formula; space group; system; theory; remark; result; observed
CsGaSe2; C2; neutral selenium vacancy (VSe) (4-fold site), 32-atom supercell, elemental reference states; r²SCAN+rVV10; doubtful: it includes the strain energy of another functional's geometry; energy of formation 2.63 eV; -
La3P2S; P-3m1; -; HSE06; doubtful: it includes the strain energy of another functional's geometry; E_f -2.04 eV atom⁻¹; -
Sr3Cr2O8; C2; neutral Sr vacancy (10-fold site), 26-atom cell; r²SCAN; doubtful: the cell, or its vacuum, may be too small for this result; average outward displacement of the defect's nearest neighbors 0.048 Å; -
Rb4SSe; P4/mmm; (101) surface, 4.5 Å film; HSE06; -; ionization potential (IP) 3.36 eV; -
stishovite (SiO2); P42/mnm; (100) surface, 8.4 Å film; LDA; -; conduction band minimum below the vacuum level 4.23 eV; SiO2 (amorphous): electron affinity 0.9 eV (298 K)
Cs2PbF2Cl2; I4/mmm; -; HSE06; -; "calculated smallest direct gap 4.447 eV; m_h* (harmonic average over directions) 0.696 m0"; -
In3Ga4P5As2; R3m; silicon-on-gallium substitution (SiGa) (site 3 of 4), 1 in every 12 substituted; MACE-MPA-0 (machine-learned potential); -; substitution energy E_sub 1.00 eV; -
ZrNi2Cu; I4/mmm; (100) surface, 5.7 Å film; HSE06; -; workfunction 3.87 eV; -
Ti4MoC4; I4/m; -; HSE06; -; near-Fermi-level density of states (DOS, window half-width ≈ 0.2 eV) 0.343 states/eV per atom; -
VIr5; Amm2; -; r²SCAN; -; near-Fermi-level density of states (DOS, window half-width ≈ 0.4 eV) 0.846 states/eV per atom; -
CsKNa10As4; C2/m; -; PBEsol+D3(BJ); doubtful: it includes the strain energy of another functional's geometry; mixing enthalpy with respect to Immm CsNa5As2 and Immm KNa5As2 3.004 meV atom⁻¹; -
Ti2NAs; P63/mmc; neutral nitrogen vacancy (VN), 32-atom supercell, elemental reference states; r²SCAN; -; energy of formation 4.57 eV; -
stannite Cu2ZnSiTe4; -; -; SG4; -; "calculated maximum gap around the Fermi energy 0.236 eV; calculated E_LUMO − E_HOMO 0.236 eV"; band gap 1.47 eV (tetragonal)
Ag2CdSiS4; I-42m; (100) facet, 13.8 Å thin film; SCAN+rVV10; -; ionization potential (IP) 6.29 eV; -
ordered Hg0.5Mg0.5Te; R3m; neutral antisite tellurium on the mercury sublattice (TeHg), 28-atom supercell, elemental reference states; PET-OMat-S (machine-learned potential); -; energy of formation 1.35 eV; -
Ta2GaC MAX phase; P63/mmc; sulfur-on-carbon substitution (SC), 1 in every 8 substituted; HSE06; -; near-Fermi-level density of states (DOS, window half-width ≈ 0.4 eV) 0.326 states/eV per atom; -
Zr6AlCrO2; Amm2; -; r²SCAN; -; "v_t (polycrystal) 3.650 km/s; Debye temperature derived from elastic moduli 470.5 K"; -
VPd3Cu2; P4/mmm; (101) facet, 13.2 Å thin film; HSE06; doubtful: it includes the strain energy of another functional's geometry; surface energy 1.63 J/m²; -
La3Ni4Si2; C2/m; (010) facet, 8.0 Å thin film; HSE12; doubtful: it includes the strain energy of another functional's geometry; surface energy 1.41 J/m²; -
AuGeP2; I-42d; (110) facet, 3.9 Å thin film; r²SCAN+SOC; -; workfunction 5.22 eV; -
KUF6; R-3; -; HSE06; -; calculated electronic band gap 4.33 eV; -
Sr3Pt4Al4; I-42m; zinc-on-aluminum substitution (ZnAl), 1 in every 12 substituted; MACE-MPA-0 (machine-learned potential); -; substitution energy E_sub 0.58 eV; -
Ge3Te4; C2/m; (110) facet, 11.4 Å thin film; GAM; doubtful: it includes the strain energy of another functional's geometry; surface energy -0.11 J/m²; -
TiW2; I4/mmm; (001) facet, 4.7 Å thin film; WC; -; near-Fermi-level density of states (DOS, window half-width ≈ 0.2 eV) 0.992 states/eV per atom; -